Ti4GaC2Bi (P-6m2) (+0.75% uniaxial strain along [0001]) was studied in PBEsol, where its density of states N(E) averaged over approximately E<sub>F</sub> ± 0.2 eV equals 0.479 states/eV per atom.
Within PBEsol, BaSrTi<sub>2</sub>O<sub>6</sub> (BST50) (Fm-3m) (biaxially strained by -1.5% in the (111) plane) is found to have an a-axis lattice constant of 7.831 Å, a crystal density of 5.765 g cm⁻³, a ⟨d<sub>NN</sub>⟩ of 2.115 Å, a d<sub>min</sub>(Sr–first shell) of 2.746 Å, a distance from Sr to its farthest first-shell neighbor of 2.791 Å and an out-of-plane strain normal to (111) of 0.938 %.
Within PBEsol, Tl<sub>2</sub>FBr (Amm2) (external pressure of 8 GPa) is found to have a crystal density of 9.770 g cm⁻³, a ⟨d<sub>NN</sub>⟩ of 2.691 Å and a mean distance between the Tl site and its first-shell neighbors of 2.966 Å.
fcc nickel was studied in PBEsol, where its total magnetic moment per atom equals 0.62 Bohr magnetons per atom. When it is measured, the saturation moment per atom is 0.6 μB (bulk).
Within LDA, ordered Ta<sub>0.2</sub>Nb<sub>0.8</sub>N (P-6m2) is found to have a density of states N(E) averaged over approximately E<sub>F</sub> ± 0.2 eV of 0.100 states/eV per atom.
HfZrNbS6 (P3m1) (+1.2% biaxial strain in the (0001) plane) was studied in LDA, where its density of states N(E) averaged over approximately E<sub>F</sub> ± 0.2 eV equals 0.310 states/eV per atom.
LiF (Fm-3m) (-0.5% uniaxial strain along [001]) was studied in PBE, where its energy relative to the unstrained structure equals 0.113 meV per atom and its axial stress under uniaxial loading (tensile positive) equals -0.451 GPa.
smithsonite (zinc carbonate) (biaxially strained by +0.5% in the (0001) plane) was studied in HSE06@PBE, where its calculated band-gap energy equals 5.85 eV.
ordered Mg<sub>0.375</sub>Zn<sub>0.625</sub>O (P3m1) (ordered, space group P3m1, 12% unlike pairs) was studied in PBEsol+D3(BJ), where its calculated band-gap energy equals 1.10 eV.
Within r2SCAN, ZrTa<sub>2</sub>C<sub>3</sub> (C2/c) is found to have a density of states N(E) averaged over approximately E<sub>F</sub> ± 0.4 eV of 0.271 states/eV per atom and a configurational energy (Immm ordering taken as zero) of 0.193 meV per atom.
Within HSE06, Sn<sub>2</sub>Bi<sub>2</sub>Se<sub>5</sub> (Cm) (remark: doubtful: the gap is so narrow that the bands may be crossed or inverted) is found to have a calculated minimum direct energy gap of 0.246 eV.
WZ gallium arsenide (biaxially strained by +2.4% in the (0001) plane) was studied in r2SCAN, where its lowest zone-centre optic mode frequency (negative when imaginary) equals 60.91 cm⁻¹.